Relaxed structures from a DFT study of O on P's site at the P core of the perfect 60° dislocation in InP (F-43m)

They can include metastable forms and reference structures, such as a clean host or a free molecule. Learned potentials proposed many of the starting structures, and made any amorphous part.

The defect in the dipole's cell (In288OP287, charge -1), relaxed in r2SCAN:
576
Lattice="19.6787 -20.5315 -0.9592 23.5939 20.5315 0.4259 0 0 16.707" pbc="T T T"
P 23.924 -3.847 -0.061
In 19.05 -2.981 -0.064
In 26.338 -2.992 -0.055
P 16.706 -3.884 0.04
P 21.71 -7.258 0.124
P 29.089 -7.188 0.139
In 24.117 -6.408 0.093
P 31.575 -3.565 0.095
P 21.514 -17.533 0.208
In 23.97 -16.657 0.198
P 24.135 -14.091 0.223
In 26.58 -13.255 0.232
P 26.64 -10.67 0.193
In 21.778 -9.818 0.2
In 29.076 -9.8 0.22
In 16.907 -6.425 0.206
In 31.519 -6.218 0.196
In 16.805 -16.681 0.268
P 16.947 -14.126 0.336
In 19.343 -13.243 0.261
P 19.377 -10.687 0.26
In 14.62 -9.849 0.396
P 14.547 -7.316 0.409
In 12.044 -3.134 0.354
In 34.202 -2.891 0.414
P 12.241 -10.711 0.533
In 9.837 -6.585 0.638
P 42.156 -0.465 0.581
In 37.475 0.437 0.615
P 35.005 -0.411 0.693
P 7.424 -7.31 0.762
P 9.781 -4.076 0.791
P 38 2.96 0.769
In 5.397 -2.919 0.911
In 33.443 4.065 0.94
In 35.854 7.302 0.888
P 33.436 6.573 1.001
P 6.169 -0.444 1.092
In 8.732 0.36 1.121
In 1.337 0.463 1.101
P 31.086 3.181 1.069
In 31.02 10.7 1.104
P 9.215 2.903 1.204
In 28.657 7.358 1.174
P 28.624 9.885 1.205
In 11.767 3.642 1.326
P 11.771 6.267 1.267
P 26.308 6.428 1.303
In 14.19 7.208 1.328
P 14.209 9.821 1.261
P 21.483 9.808 1.342
In 16.644 10.671 1.327
In 23.88 10.694 1.305
P 16.729 13.255 1.329
P 23.96 13.252 1.342
In 26.354 14.159 1.29
In 26.441 3.882 1.356
P 19.102 6.376 1.386
In 21.507 7.245 1.37
In 19.175 14.094 1.366
P 19.415 16.657 1.435
P 26.579 16.709 1.384
In 21.871 17.547 1.435
P 14.817 -0.584 1.486
P 16.829 2.935 1.456
P 24.1 2.959 1.47
In 19.245 3.81 1.476
In 17.204 0.386 1.611
P 22.148 -0.465 1.721
P 29.313 -0.419 1.717
In 24.516 0.425 1.711
P 20.274 -3.852 2.044
In 22.657 -2.991 2.002
In 31.419 0.853 2.027
P 27.671 -3.8 2.067
In 15.493 -3.025 2.109
In 30.121 -2.899 2.123
P 25.372 -7.243 2.193
In 20.488 -6.404 2.206
In 27.797 -6.377 2.21
P 17.934 -17.571 2.347
In 20.352 -16.662 2.301
P 20.521 -14.103 2.344
In 22.939 -13.234 2.313
P 22.99 -10.668 2.29
P 30.277 -10.719 2.323
In 25.412 -9.817 2.275
P 18.108 -7.279 2.294
P 32.732 -7.16 2.308
In 15.803 -13.237 2.434
In 18.189 -9.827 2.352
P 15.805 -10.697 2.471
In 13.345 -6.462 2.498
In 35.205 -6.384 2.454
P 13.19 -3.922 2.482
P 35.401 -3.806 2.508
In 11.044 -9.906 2.634
In 37.917 -2.997 2.568
P 11.008 -7.394 2.707
P 38.573 -0.485 2.695
In 41.025 0.428 2.675
In 34.051 0.681 2.822
In 6.289 -6.432 2.87
In 8.782 -3.145 2.942
In 36.946 3.92 2.87
P 6.388 -3.896 2.993
P 34.552 3.166 3.006
P 37.009 6.449 2.961
In 32.253 7.377 3.104
P 2.504 -0.428 3.168
In 4.993 0.455 3.18
P 5.481 2.995 3.243
In 29.91 4.046 3.169
P 29.864 6.556 3.248
P 32.215 9.891 3.175
P 9.587 -0.721 3.29
In 7.982 3.8 3.284
P 8.102 6.384 3.284
In 10.563 7.197 3.345
In 13.007 10.749 3.334
In 27.444 10.73 3.306
P 13.138 2.849 3.416
P 27.637 3.015 3.45
P 15.452 6.371 3.434
In 25.106 7.283 3.394
P 17.863 9.811 3.421
P 25.067 9.834 3.386
In 20.283 10.669 3.432
P 27.487 13.268 3.368
In 22.787 14.118 3.437
In 13.589 0.279 3.527
In 15.553 3.789 3.52
In 22.886 3.837 3.545
P 22.729 6.393 3.46
In 17.874 7.236 3.467
P 20.371 13.234 3.451
P 23.031 16.674 3.511
In 25.454 17.595 3.48
P 20.504 2.962 3.582
P 18.508 -0.464 3.748
P 25.751 -0.47 3.833
In 20.891 0.418 3.769
In 28.072 0.501 3.768
P 23.923 -3.846 4.115
In 19.044 -2.973 4.109
In 26.338 -2.992 4.12
P 16.702 -3.887 4.214
P 21.71 -7.258 4.301
P 29.09 -7.186 4.317
In 24.117 -6.407 4.269
P 31.577 -3.564 4.272
P 21.517 -17.535 4.382
In 16.806 -16.682 4.444
In 23.972 -16.662 4.376
P 24.137 -14.094 4.399
In 26.582 -13.255 4.41
In 19.344 -13.244 4.438
P 19.377 -10.687 4.436
P 26.641 -10.67 4.371
In 21.778 -9.819 4.377
In 29.077 -9.797 4.399
In 16.906 -6.426 4.381
In 31.52 -6.218 4.373
P 16.948 -14.127 4.511
P 11.455 -0.643 4.469
In 14.616 -9.843 4.565
P 14.542 -7.309 4.568
In 12.068 -3.096 4.638
In 34.204 -2.891 4.59
P 12.239 -10.709 4.706
In 9.821 -6.618 4.818
P 42.167 -0.465 4.75
In 37.477 0.436 4.792
P 7.408 -7.331 4.94
P 35.007 -0.411 4.869
P 38.001 2.96 4.945
P 9.808 -4.13 4.983
In 5.362 -2.929 5.102
In 33.442 4.065 5.116
In 35.853 7.304 5.063
P 31.085 3.18 5.246
P 33.435 6.573 5.176
P 6.063 -0.448 5.307
In 8.578 0.406 5.33
In 1.353 0.46 5.26
In 31.012 10.684 5.281
P 9.215 2.912 5.375
P 11.773 6.263 5.443
In 28.654 7.351 5.35
P 14.21 9.829 5.439
P 28.616 9.876 5.382
In 11.795 3.622 5.479
In 26.439 3.88 5.533
P 26.304 6.426 5.479
In 14.188 7.217 5.506
In 21.519 7.254 5.548
P 21.487 9.815 5.519
In 16.646 10.678 5.505
In 23.883 10.696 5.482
P 16.731 13.261 5.505
P 23.955 13.252 5.52
In 19.177 14.098 5.542
In 26.347 14.154 5.47
P 16.86 2.959 5.633
P 24.099 2.959 5.646
P 19.115 6.392 5.564
P 19.418 16.66 5.61
P 26.553 16.703 5.564
In 21.876 17.549 5.607
P 14.942 -0.547 5.687
In 19.266 3.83 5.656
In 17.283 0.414 5.82
P 22.146 -0.463 5.894
P 29.31 -0.419 5.894
In 24.515 0.424 5.886
P 20.273 -3.851 6.214
P 27.669 -3.8 6.244
In 22.656 -2.988 6.177
In 31.418 0.851 6.201
In 15.508 -3.009 6.29
In 30.119 -2.899 6.299
P 25.371 -7.244 6.37
In 20.486 -6.402 6.382
In 27.796 -6.377 6.388
P 17.935 -17.572 6.523
In 20.354 -16.666 6.477
P 20.522 -14.106 6.52
In 22.94 -13.236 6.489
P 22.989 -10.67 6.467
P 30.278 -10.719 6.5
In 18.187 -9.827 6.528
In 25.412 -9.818 6.453
P 18.107 -7.279 6.469
P 32.733 -7.158 6.486
In 15.802 -13.236 6.608
P 15.802 -10.695 6.64
In 35.206 -6.382 6.632
In 13.363 -6.493 6.683
P 13.234 -3.973 6.69
P 35.403 -3.804 6.685
In 37.92 -2.995 6.744
In 11.045 -9.913 6.814
In 41.035 0.425 6.847
P 11.014 -7.405 6.885
P 38.579 -0.485 6.871
In 6.284 -6.44 7.047
In 34.05 0.681 6.998
In 36.946 3.92 7.046
In 8.775 -3.165 7.096
P 37.008 6.448 7.136
P 6.378 -3.906 7.17
P 34.552 3.166 7.182
In 29.908 4.044 7.347
In 32.252 7.372 7.281
P 9.538 -0.728 7.445
P 2.462 -0.428 7.36
In 4.927 0.464 7.391
P 5.478 2.994 7.424
P 29.862 6.554 7.425
P 32.215 9.885 7.353
In 7.986 3.801 7.461
P 8.103 6.385 7.463
In 10.568 7.194 7.519
In 27.442 10.727 7.484
In 13.007 10.752 7.513
P 27.482 13.264 7.546
In 13.556 0.27 7.638
P 13.14 2.846 7.585
P 27.635 3.013 7.627
P 15.452 6.372 7.609
P 22.732 6.397 7.639
In 17.873 7.238 7.643
In 25.109 7.284 7.573
P 17.863 9.813 7.599
P 25.066 9.833 7.564
In 20.282 10.67 7.609
P 20.367 13.234 7.629
In 22.782 14.117 7.616
In 15.556 3.787 7.69
In 22.893 3.842 7.724
P 23.02 16.672 7.692
In 25.438 17.591 7.666
P 20.514 2.968 7.762
P 18.547 -0.456 7.948
In 28.069 0.5 7.946
P 25.747 -0.47 8.012
In 20.919 0.426 7.957
P 23.922 -3.846 8.291
In 19.057 -2.974 8.287
In 26.337 -2.991 8.298
In 24.115 -6.406 8.446
P 16.717 -3.883 8.393
P 31.574 -3.564 8.448
P 26.641 -10.672 8.549
P 21.708 -7.257 8.477
P 29.089 -7.188 8.494
P 21.514 -17.535 8.562
In 16.805 -16.682 8.62
In 23.97 -16.662 8.555
P 24.136 -14.094 8.578
In 26.582 -13.259 8.589
In 19.343 -13.245 8.614
P 19.375 -10.687 8.612
In 21.776 -9.818 8.553
In 29.077 -9.801 8.576
In 16.909 -6.422 8.559
In 31.518 -6.218 8.551
P 11.421 -0.639 8.602
P 16.946 -14.126 8.687
In 14.623 -9.859 8.746
P 14.556 -7.33 8.754
In 12.062 -3.089 8.789
In 34.203 -2.891 8.767
P 12.242 -10.716 8.884
P 42.155 -0.466 8.936
In 9.822 -6.619 8.989
P 35.009 -0.411 9.045
In 37.48 0.436 8.966
P 7.409 -7.334 9.116
P 9.805 -4.132 9.148
P 38 2.96 9.122
In 35.853 7.299 9.241
In 5.359 -2.933 9.278
In 33.442 4.063 9.293
P 31.085 3.178 9.422
P 33.436 6.57 9.353
P 6.047 -0.45 9.486
In 8.57 0.385 9.505
In 1.335 0.462 9.458
In 28.654 7.349 9.528
In 31.011 10.682 9.457
P 9.212 2.896 9.55
In 11.79 3.612 9.646
P 11.772 6.255 9.618
P 14.209 9.826 9.616
P 28.615 9.874 9.559
In 26.344 14.153 9.648
In 26.439 3.879 9.711
P 19.113 6.39 9.74
P 26.304 6.424 9.658
In 14.187 7.213 9.681
In 21.516 7.252 9.725
P 21.485 9.813 9.697
In 16.644 10.676 9.682
In 23.881 10.695 9.66
P 16.729 13.259 9.684
P 23.952 13.251 9.697
In 19.175 14.096 9.721
P 26.55 16.701 9.744
P 14.928 -0.553 9.838
P 16.855 2.956 9.808
P 24.098 2.959 9.826
In 19.261 3.826 9.832
P 19.414 16.658 9.79
In 21.869 17.547 9.79
In 17.267 0.409 9.991
P 22.147 -0.462 10.088
P 29.311 -0.42 10.071
In 24.516 0.425 10.07
P 20.278 -3.85 10.396
P 27.671 -3.801 10.421
In 22.66 -2.988 10.357
In 31.419 0.85 10.377
P 25.371 -7.244 10.546
In 15.508 -3.003 10.458
In 30.12 -2.9 10.477
P 22.988 -10.668 10.643
In 25.412 -9.818 10.629
P 18.108 -7.278 10.648
In 20.487 -6.402 10.56
In 27.796 -6.378 10.564
P 17.933 -17.571 10.7
In 20.352 -16.664 10.656
P 20.52 -14.104 10.697
In 22.938 -13.234 10.665
P 30.277 -10.728 10.678
In 18.188 -9.826 10.705
P 32.731 -7.163 10.663
In 15.803 -13.239 10.788
P 15.805 -10.7 10.826
In 35.204 -6.386 10.81
P 13.235 -3.978 10.84
In 13.363 -6.497 10.851
P 35.4 -3.807 10.863
In 37.916 -2.997 10.924
In 11.046 -9.916 10.989
P 38.573 -0.486 11.05
In 41.025 0.427 11.031
P 11.014 -7.408 11.057
In 6.282 -6.441 11.221
In 34.051 0.68 11.173
In 36.945 3.919 11.224
P 6.374 -3.909 11.347
In 8.773 -3.176 11.262
P 37.008 6.447 11.316
P 34.552 3.165 11.36
P 2.47 -0.429 11.545
In 29.91 4.043 11.523
In 32.253 7.371 11.458
P 32.215 9.883 11.528
P 9.52 -0.736 11.63
In 4.948 0.455 11.587
P 5.473 2.99 11.602
In 7.98 3.784 11.632
P 8.102 6.372 11.641
P 29.863 6.552 11.602
In 10.566 7.181 11.695
P 25.063 9.83 11.742
In 13.005 10.745 11.691
In 27.44 10.724 11.66
P 27.481 13.261 11.722
In 13.569 0.274 11.797
P 13.132 2.844 11.763
P 27.636 3.013 11.804
P 15.448 6.368 11.786
P 22.726 6.392 11.818
In 17.87 7.233 11.819
In 25.104 7.28 11.75
P 17.861 9.809 11.776
In 20.28 10.667 11.787
P 20.366 13.232 11.807
In 22.782 14.115 11.795
In 25.438 17.592 11.845
P 20.501 2.963 11.943
In 15.546 3.785 11.862
In 22.884 3.836 11.903
P 23.019 16.671 11.871
P 18.51 -0.461 12.137
In 20.892 0.421 12.142
In 28.072 0.5 12.123
P 25.751 -0.471 12.191
P 23.924 -3.846 12.47
In 19.053 -2.974 12.464
In 26.338 -2.992 12.475
In 24.116 -6.407 12.623
P 16.713 -3.885 12.564
P 31.577 -3.566 12.625
P 21.515 -17.534 12.74
In 23.97 -16.658 12.733
P 26.641 -10.672 12.724
In 21.777 -9.818 12.73
P 21.709 -7.257 12.655
P 29.09 -7.189 12.67
In 16.908 -6.424 12.737
In 31.519 -6.22 12.727
P 11.43 -0.655 12.732
In 16.805 -16.682 12.798
P 24.135 -14.092 12.754
In 26.582 -13.259 12.761
In 19.343 -13.243 12.791
P 19.376 -10.686 12.79
In 29.077 -9.801 12.75
P 16.947 -14.127 12.867
In 14.62 -9.853 12.925
P 14.55 -7.321 12.933
In 12.066 -3.102 12.927
In 34.203 -2.892 12.944
P 12.239 -10.711 13.065
P 42.155 -0.466 13.114
In 37.475 0.435 13.145
In 9.824 -6.623 13.161
P 35.005 -0.411 13.223
P 7.412 -7.335 13.288
P 9.813 -4.136 13.316
P 38 2.959 13.299
In 35.853 7.303 13.419
In 5.356 -2.922 13.451
In 33.442 4.065 13.471
P 33.436 6.572 13.532
In 1.336 0.462 13.636
P 31.085 3.181 13.601
In 31.012 10.681 13.632
P 6.097 -0.458 13.675
P 9.203 2.886 13.729
In 28.653 7.349 13.704
P 28.616 9.874 13.735
In 8.682 0.344 13.762
In 11.757 3.59 13.819
P 11.77 6.239 13.799
P 26.303 6.424 13.834
P 14.206 9.816 13.794
In 23.878 10.691 13.837
In 26.346 14.151 13.824
In 26.439 3.878 13.888
P 19.102 6.377 13.918
In 14.181 7.201 13.86
In 21.507 7.244 13.903
P 21.481 9.806 13.874
In 16.641 10.669 13.861
P 23.953 13.247 13.875
P 16.727 13.253 13.861
In 19.173 14.093 13.899
P 26.552 16.699 13.92
P 16.828 2.94 13.988
P 24.098 2.957 14.002
In 19.242 3.812 14.013
P 19.414 16.656 13.967
In 21.87 17.547 13.969
P 14.841 -0.571 14.055
P 29.312 -0.42 14.248
In 17.208 0.393 14.181
In 24.515 0.423 14.245
P 22.146 -0.466 14.259
In 22.657 -2.991 14.534
P 20.274 -3.852 14.573
P 27.671 -3.801 14.598
In 15.524 -3.005 14.633
In 31.418 0.852 14.555
P 25.372 -7.244 14.723
In 20.488 -6.403 14.737
In 27.796 -6.378 14.74
In 30.12 -2.899 14.652
In 20.351 -16.662 14.832
In 22.938 -13.233 14.842
P 22.989 -10.667 14.82
In 25.412 -9.818 14.804
P 18.108 -7.278 14.826
P 32.732 -7.163 14.839
P 17.933 -17.571 14.878
P 20.52 -14.103 14.874
P 30.277 -10.724 14.853
In 18.188 -9.827 14.883
In 15.802 -13.237 14.965
P 15.804 -10.696 15.003
In 13.359 -6.498 15.037
In 35.204 -6.386 14.986
P 13.237 -3.964 14.995
P 35.401 -3.807 15.04
In 37.916 -2.997 15.1
In 11.044 -9.909 15.17
P 11.01 -7.397 15.24
P 38.572 -0.486 15.227
In 41.024 0.428 15.207
In 6.297 -6.431 15.393
In 8.79 -3.121 15.406
In 34.05 0.681 15.352
In 36.946 3.92 15.401
P 6.402 -3.894 15.508
P 34.552 3.166 15.537
P 37.009 6.448 15.492
In 32.253 7.375 15.636
P 2.478 -0.428 15.72
In 4.954 0.458 15.74
In 29.91 4.046 15.701
P 32.215 9.889 15.707
P 9.841 -0.786 15.838
P 5.478 2.993 15.778
In 7.986 3.794 15.811
P 8.101 6.378 15.816
P 29.863 6.556 15.779
In 27.445 10.73 15.836
In 10.563 7.189 15.865
In 25.106 7.282 15.926
P 25.068 9.833 15.918
In 13.006 10.746 15.865
P 27.493 13.269 15.898
In 13.412 0.163 16.04
P 13.03 2.737 15.966
P 27.637 3.014 15.981
In 15.493 3.707 16.049
P 15.418 6.311 15.963
P 22.728 6.391 15.993
In 17.844 7.202 15.996
P 17.85 9.785 15.953
In 20.27 10.654 15.963
P 20.364 13.223 15.983
In 22.78 14.112 15.971
P 23.024 16.669 16.048
In 25.444 17.591 16.022
P 20.503 2.96 16.115
In 22.885 3.836 16.078
O 11.448 -1.038 16.211
P 18.513 -0.469 16.293
In 20.894 0.419 16.31
In 28.072 0.5 16.299
P 25.752 -0.471 16.365
